- SiC (Cm), +1.6% uniaxial strain along [010]: rSCAN electronic density of states near the Fermi level (within about 0.2 eV) 0.191 states/eV per atom